Calculated properties

We ran PBEsol on HSE06 geometries on Al on Si's site next to a vacancy of C in 4H-SiC in P63mc (4H polytype, charge 0, spin 1/2, on the hexagonal site of C and the quasi-cubic site of Si, about Cs symmetry, nucleus: C with 4 Si at 1.87 to 1.89 Å, 4.88 Å from the atom with the most spin, mean of 2 alike) and found that its isotropic ¹³C hyperfine coupling constant is 16.6 MHz, its anisotropic ¹³C HFC A_aniso (A∥ = A_iso + 2A_aniso) is 2.47 MHz and its site spin magnetisation (Voronoi-cell integration) is 0.029 electrons.

We ran hybrid DFT (HSE06) on a Cᵢ center in wurtzite AlN in P6₃mc (charge +1, spin 1/2, about Cs symmetry, nucleus: C with 1 N at 1.24 Å and 2 Al at 1.95 to 1.96 Å, part of the defect, 1.24 Å from the atom with the most spin) and found that its isotropic ¹³C hyperfine coupling constant is -17.8 MHz, its anisotropic ¹³C HFC A_aniso (A∥ = A_iso + 2A_aniso) is 33.9 MHz, its site spin magnetisation (Voronoi-cell integration) is 0.272 electrons, its l = 0 projected spin population in the atom's PAW sphere is 0.003 electrons and its N_p↑ − N_p↓ in the atom's PAW sphere is 0.151 electrons.

When an Al(C) center in cubic diamond (C) (charge 0, spin 1/2, about C3v symmetry, nucleus: C with 3 C at 1.49 to 1.50 Å and 1 Al at 1.84 Å, with the most spin) is calculated with DD-PBE0 on HSE06 geometries, the isotropic ¹³C hyperfine coupling constant is 36.7 MHz, the anisotropic ¹³C HFC A_aniso (A∥ = A_iso + 2A_aniso) is 39.5 MHz and the site spin magnetisation (Voronoi-cell integration) is 0.316 electrons.

When the Cᵢ-Pt(Si) associate in diamond cubic Si in Fd3̄m (charge -1, spin 1/2, about Cs symmetry, nucleus: C with 3 Si at 1.81 to 1.87 Å, part of the defect and with the most spin) is calculated with hybrid DFT (HSE06), the isotropic ¹³C hyperfine coupling constant is 59.1 MHz, the anisotropic ¹³C HFC A_aniso (A∥ = A_iso + 2A_aniso) is 50.9 MHz, the site spin magnetisation (Voronoi-cell integration) is 0.593 electrons, the l = 0 projected spin population in the atom's PAW sphere is 0.018 electrons and the N_p↑ − N_p↓ in the atom's PAW sphere is 0.291 electrons.

When the C(O)-C(O) associate in α-quartz SiO₂ (charge +1, spin 1/2, about C1 symmetry, nucleus: C with 1 C at 1.30 Å and 2 Si at 1.87 Å, part of the defect and with the most spin) is calculated with r²SCAN on HSE06 geometries (remark: this charge is never the stable one; in a test radical the isotropic part was over 25% off the all-electron value), the isotropic ¹³C hyperfine coupling constant is 24.4 MHz and the anisotropic ¹³C HFC A_aniso (A∥ = A_iso + 2A_aniso) is 35.1 MHz.

We ran PBEsol on HSE06 geometries on C on O's site next to a vacancy of O in monoclinic ZrO2 in P21/c (charge +1, spin 1/2, on the O site with 4 Zr at a mean 2.21 Å and the O site with 3 Zr at a mean 2.09 Å, about C1 symmetry, nucleus: C with 4 Zr at 2.14 to 2.39 Å, part of the defect and with the most spin) (remark: this charge is never the stable one) and found that its isotropic ¹³C hyperfine coupling constant is 32.7 MHz, its anisotropic ¹³C HFC A_aniso (A∥ = A_iso + 2A_aniso) is 51.3 MHz and its site spin magnetisation (Voronoi-cell integration) is 0.624 electrons.

We ran DD-PBE0 on HSE06 geometries on a C(O) center in alpha-Al₂O₃ in R3̄c (charge +1, spin 1/2, about C1 symmetry, nucleus: C with 1 O at 1.56 Å and 3 Al at 1.94 to 2.06 Å, part of the defect and with the most spin) (remark: this charge is never the stable one) and found that its isotropic ¹³C hyperfine coupling constant is 61.2 MHz, its anisotropic ¹³C HFC A_aniso (A∥ = A_iso + 2A_aniso) is 70.5 MHz and its site spin magnetisation (Voronoi-cell integration) is 0.691 electrons.

When the V(O)-C(O) associate in monoclinic HfO₂ in P2₁/c (charge -1, spin 1/2, on the O site with 4 Hf at a mean 2.20 Å and the O site with 3 Hf at a mean 2.08 Å, about C1 symmetry, nucleus: C with 4 Hf at 2.09 to 2.17 Å, part of the defect, 4.36 Å from the atom with the most spin) is calculated with PBEsol on HSE06 geometries, the isotropic ¹³C hyperfine coupling constant is 6.59 MHz, the anisotropic ¹³C HFC A_aniso (A∥ = A_iso + 2A_aniso) is 3.91 MHz and the site spin magnetisation (Voronoi-cell integration) is 0.058 electrons.

We ran hybrid DFT (HSE06) on the P(Si)-C(N) associate in beta-Si₃N₄ in P6₃/m (charge +1, spin 1/2, on the N site with 3 Si at a mean 1.73 Å, about Cs symmetry, nucleus: C with 1 P at 1.74 Å and 2 Si at 1.84 to 1.85 Å, part of the defect and with the most spin) and found that its isotropic ¹³C hyperfine coupling constant is 67.1 MHz, its anisotropic ¹³C HFC A_aniso (A∥ = A_iso + 2A_aniso) is 65.5 MHz, its site spin magnetisation (Voronoi-cell integration) is 0.707 electrons, its l = 0 projected spin population in the atom's PAW sphere is 0.022 electrons and its N_p↑ − N_p↓ in the atom's PAW sphere is 0.365 electrons.